Crystal  Space group  Functional  Remark  Highest phonon wavenumber at q = 0 (without LO–TO splitting) [cm⁻¹]
BiPSe2I2  Pm  PET-OMat-S+D3(BJ) (machine-learned potential)  without LO-TO splitting  311
CdPd6Hf  P4/mmm  hybrid DFT (HSE06)  without LO-TO splitting  193